DFT results

Compound; Space group; Case; Method; Remark; Result; experimental value
PbBrI; No. 166; neutral point defect Brᵢ, 24-atom cell, from the pure elements; r2SCAN+rVV10; -; defect formation energy 0.55 eV; -
palladium silicide (Pd₂Si); No. 157; point defect As(Si) (site 2 of 2), 1 in 9; optB86b-vdW; doubtful: it includes the strain energy of another functional's geometry; substitution energy E_sub 0.74 eV; -
InPdPtLa; No. 160; -; OFR2; doubtful: it includes the strain energy of another functional's geometry; E_form -0.88 eV/atom; -
Al₃Ag₇; No. 1; neutral point defect V(Ag) (site 5 of 7), 30-atom cell, Al-rich; r2SCAN; -; defect formation energy 0.69 eV; -
Ba₅SSe₄; No. 71; (100) surface plane, 9.2 Å film; HSE06; -; theoretical bandgap energy 2.83 eV; -
GaInAs₂; No. 25; -; r2SCAN; -; "theoretical maximum gap around the Fermi energy 0.278 eV; theoretical energy separation between the highest filled and lowest empty states 0.278 eV"; Ga0.5In0.5As (alloy, F-43m): band gap 0.72 eV (polycrystal, 300 K, direct, n = 5e16 to 2.5e18 cm-3, photoconductivity)
In₂SeS; No. 44; nanosheet, 2 layers; r2SCAN+D3(BJ); -; VBM depth below vacuum 6.12 eV; -
NaCr5Se8; C2/m; neutral Se interstitial, 28-atom cell, from the pure elements; PBEsol; -; defect formation energy 1.24 eV; -
Zn₂CdRb₂O₄; No. 12; (110) surface plane, 13.1 Å film; GAM; doubtful: it includes the strain energy of another functional's geometry; γ_surf 0.37 J/m^2; -
Sr₄Ba₅; No. 139; neutral point defect Srᵢ, 27-atom cell; PBEsol; -; mean density of states in a window of roughly ±0.4 eV centred on EF 1.392 states/eV per atom; -
SrCo2Ga2; P4/nmm; -; MACE-MPA-0 (machine-learned potential); -; volume 17.8 Å³/atom; -
Ru₄TiGe₃; No. 139; (100) surface plane, 4.2 Å film; HSE06; -; theoretical bandgap energy 0.00 eV; -
Ir₅Mn; No. 65; -; PBEsol; -; E_form -0.10 eV/atom; -
Zn₂Ag₂Ca₃P₄; No. 164; point defect Na(Ca) (next to 3 Ag, 6 P and 3 Zn), 1 in 9; r2SCAN; -; substitution energy E_sub 1.48 eV; -
Pd₂Nb₅; No. 139; (100) surface plane, 8.2 Å film; rev-vdW-DF2; doubtful: it includes the strain energy of another functional's geometry; γ_surf 2.57 J/m^2; -
SiGe₅O₁₂; No. 8; -; rigid-ion Morse (force field); -; "Voigt–Reuss–Hill shear modulus 23.40 GPa; Young's modulus E in the Hill approximation 58.83 GPa; Γ-point frequency of the computational cell's topmost phonon branch 1056 cm^-1; Poisson's ratio νH in the Hill approximation 0.257; longitudinal sound speed in the polycrystalline material 4.369 km s⁻¹; transverse wave speed cT in a polycrystalline solid 2.498 km s⁻¹"; -
VNb₄C₅; No. 12; (110) surface plane, 11.8 Å film; HSE06; -; electron work function 3.52 eV; -
niobium monosulfide (NbS); No. 156; point defect Sc(Nb), 1 in 18; PBEsol; -; mean density of states in a window of roughly ±0.4 eV centred on EF 0.566 states/eV per atom; -
rubidium calcium chloride (RbCaCl₃); No. 140; (100) surface plane, 11.0 Å film; PBEsol; -; γ_surf 0.27 J/m^2; -
TiZr₇N₈; No. 123; neutral point defect V(N) (site 3 of 4), 32-atom cell, from the pure elements; HSE06; doubtful: it includes the strain energy of another functional's geometry; defect formation energy 3.01 eV; -
Be₃MgC₄N₈; No. 23; -; PBEsol; doubtful; directionally averaged hole effective mass (harmonic mean) 0.952 mₑ; -
CdZn2Te3; Cmc21; (100) surface, 19.7 Å film; bond-order (force field); -; γ_surf 0.71 J/m^2; -
LaMn3Ge2; P63/mmc; (10-10) surface, 7.0 Å film; PBEsol+DMFT; -; theoretical bandgap energy 0.00 eV; -
Cu₄PdU; No. 216; -; r2SCAN; -; unit-cell edge length a 6.975 Å; -